Simulation summary

- monoclinic Sn3Ge3N8 in Pm, (001)-plane biaxial strain: -2.25%, cell clamped out of plane: PET-OMat-S (machine-learned potential) energy difference ΔE with respect to the unstrained lattice 9.855 meV atom⁻¹, mean in-plane stress σ_∥ (positive = tensile) -5.088 GPa
- orthorhombic ReMoO6 in Pmm2, -3% [010] uniaxial strain: PBEsol (remark: doubtful) energy difference ΔE with respect to the unstrained lattice 20.57 meV atom⁻¹
- orthorhombic TiVO4 in Cmmm, -1.6% isotropic strain within the (100) plane: MACE-MPA-0 (machine-learned potential) energy difference ΔE with respect to the unstrained lattice 8.598 meV atom⁻¹, mean in-plane stress σ_∥ (positive = tensile) -8.398 GPa
- orthorhombic Hf3ZrO8 in Amm2, [010], [100] shear strain component = +1.12%: PET-OMAD-S (machine-learned potential) energy difference ΔE with respect to the unstrained lattice 0.732 meV atom⁻¹, σ_shear 1.921 GPa
- hexagonal Ce2NiSi3 in P-6m2, +1.5% [11-20] uniaxial strain: PBEsol energy difference ΔE with respect to the unstrained lattice 1.560 meV atom⁻¹, uniaxial normal stress (compression negative) 1.956 GPa
- In3GaSe3S in P3m1, +6.75% shear strain between [1-100] and [0001]: PET-OMAD-S+D3(BJ) (machine-learned potential) energy difference ΔE with respect to the unstrained lattice 3.951 meV atom⁻¹, σ_shear 0.222 GPa
- SnGeSi2O8 in Cmm2, +0.8% biaxial strain in the (100) plane: SevenNet-l3i5 (machine-learned potential) energy difference ΔE with respect to the unstrained lattice 2.229 meV atom⁻¹, mean in-plane stress σ_∥ (positive = tensile) 4.643 GPa
- cubic Si3C5 in P-43m, -2.25% isotropic strain within the (001) plane: SevenNet-l3i5 (machine-learned potential) energy difference ΔE with respect to the unstrained lattice 12.12 meV atom⁻¹, mean in-plane stress σ_∥ (positive = tensile) -9.319 GPa
- SnGe3Br8 in P-6m2, -4.5% biaxial strain in the (0001) plane: rev-vdW-DF2 energy difference ΔE with respect to the unstrained lattice 22.22 meV atom⁻¹, mean in-plane stress σ_∥ (positive = tensile) -2.547 GPa
- BiAlO3 in R3m, +1% biaxial strain in the (0001) plane: PET-OMat-S (machine-learned potential) energy difference ΔE with respect to the unstrained lattice 2.450 meV atom⁻¹, mean in-plane stress σ_∥ (positive = tensile) 3.333 GPa
- monoclinic Ni3PdSi4 in Pm, -2.4% [010] uniaxial strain: GFN1-xTB (tight binding) (remark: doubtful: it relaxed to a cell whose proportions differ from the given one's by over 8%) energy difference ΔE with respect to the unstrained lattice 1.822 meV atom⁻¹, uniaxial normal stress (compression negative) -1.438 GPa
- tetragonal SrTiO3 in P4mm, +0.8% isotropic strain within the (001) plane: rigid-ion Morse (force field) (remark: doubtful) energy difference ΔE with respect to the unstrained lattice 1.215 meV atom⁻¹, mean in-plane stress σ_∥ (positive = tensile) 1.981 GPa
- monoclinic NaLiAg2In4S8 in C2, +4.5% isotropic strain within the (001) plane: CHGNet 0.3.0+D3(BJ) (machine-learned potential) energy difference ΔE with respect to the unstrained lattice 4.493 meV atom⁻¹, mean in-plane stress σ_∥ (positive = tensile) 0.858 GPa
- trigonal Al4TeSe2S in P3m1, -1.5% isotropic strain within the (0001) plane: PBE+D3(BJ) energy difference ΔE with respect to the unstrained lattice 4.107 meV atom⁻¹, mean in-plane stress σ_∥ (positive = tensile) -1.742 GPa
- GaTe, ultrathin sheet, both in-plane lattice constants changed by -2.4%: LDA energy difference ΔE with respect to the unstrained lattice 11.28 meV atom⁻¹, avg. in-plane σ_2D (tension > 0) -2.209 N/m
- rhombohedral Ga2AsBr in R3m, +1% isotropic strain within the (0001) plane: rev-vdW-DF2 energy difference ΔE with respect to the unstrained lattice 1.167 meV atom⁻¹, mean in-plane stress σ_∥ (positive = tensile) 0.747 GPa
- orthorhombic Al3InP4 in Amm2, +1.5% [100] uniaxial strain: PBE energy difference ΔE with respect to the unstrained lattice 1.673 meV atom⁻¹, uniaxial normal stress (compression negative) 1.628 GPa
- tetragonal BaSrTi2O6 in P4mm, +0.8% isotropic strain within the (001) plane: PBE energy difference ΔE with respect to the unstrained lattice 1.318 meV atom⁻¹, mean in-plane stress σ_∥ (positive = tensile) 2.113 GPa
- In6AlAs4Sb3 in Imm2, +1% biaxial strain in the (001) plane, other dimensions held: SevenNet-l3i5+D3(BJ) (machine-learned potential) energy difference ΔE with respect to the unstrained lattice 2.032 meV atom⁻¹, mean in-plane stress σ_∥ (positive = tensile) 1.043 GPa
- kesterite Cu2ZnSnS4, -0.8% isotropic strain within the (001) plane: PBEsol energy difference ΔE with respect to the unstrained lattice 0.766 meV atom⁻¹, mean in-plane stress σ_∥ (positive = tensile) -0.699 GPa
- orthorhombic YSc4N5 in Immm, [100], [010] shear strain component = +4.5%: r²SCAN energy difference ΔE with respect to the unstrained lattice 12.47 meV atom⁻¹, σ_shear 7.311 GPa
- half-Heusler TiPtGe, +2.4% [001] uniaxial strain: LAK energy difference ΔE with respect to the unstrained lattice 4.411 meV atom⁻¹, uniaxial normal stress (compression negative) 3.183 GPa
- Mo2SeTe3 in P-6m2, +1% biaxial strain in the (0001) plane, other dimensions held: rev-vdW-DF2 energy difference ΔE with respect to the unstrained lattice 2.245 meV atom⁻¹, mean in-plane stress σ_∥ (positive = tensile) 1.609 GPa
- NaLaHfSnO6 in I-4, +1.6% uniaxial strain along [110], other dimensions held: r²SCAN energy difference ΔE with respect to the unstrained lattice 2.689 meV atom⁻¹, uniaxial normal stress (compression negative) 4.418 GPa
- inverse spinel Mg2SnO4 in Imma, [010], [001] shear strain component = +1.5%: PET-MAD-S 1.6 (machine-learned potential) energy difference ΔE with respect to the unstrained lattice 0.844 meV atom⁻¹, σ_shear 1.553 GPa
- orthorhombic Re3B in Cmcm, uniaxial strain ∥ [100]: -1.5%, transverse dimensions constant: PET-MAD-S 1.6 (machine-learned potential) energy difference ΔE with respect to the unstrained lattice 3.881 meV atom⁻¹, uniaxial normal stress (compression negative) -6.784 GPa
- monoclinic GeSi5 in C2/m, -1% [010] uniaxial strain: PBEsol energy difference ΔE with respect to the unstrained lattice 0.991 meV atom⁻¹, uniaxial normal stress (compression negative) -1.556 GPa
- L12 TaCo3 in Pm-3m, +1.5% isotropic strain within the (110) plane: EAM (force field) energy difference ΔE with respect to the unstrained lattice 6.401 meV atom⁻¹, mean in-plane stress σ_∥ (positive = tensile) 5.492 GPa
- wurtzite GaN, +1.5% isotropic strain within the (0001) plane: PET-OMat-S (machine-learned potential) energy difference ΔE with respect to the unstrained lattice 6.826 meV atom⁻¹, mean in-plane stress σ_∥ (positive = tensile) 5.951 GPa
- PdIn in Pm-3m, -1% uniaxial strain along [001]: PET-MAD-S 1.6 (machine-learned potential) energy difference ΔE with respect to the unstrained lattice 0.166 meV atom⁻¹, uniaxial normal stress (compression negative) -0.298 GPa
- rhombohedral SnSi4 in R3m, (0001)-plane biaxial strain: +2.4%, cell clamped out of plane: PBEsol energy difference ΔE with respect to the unstrained lattice 14.10 meV atom⁻¹, mean in-plane stress σ_∥ (positive = tensile) 4.033 GPa
- rhombohedral Ga4As3Sb in R3m, -1.6% isotropic strain within the (0001) plane: GFN1-xTB (tight binding) energy difference ΔE with respect to the unstrained lattice 4.783 meV atom⁻¹, mean in-plane stress σ_∥ (positive = tensile) -1.922 GPa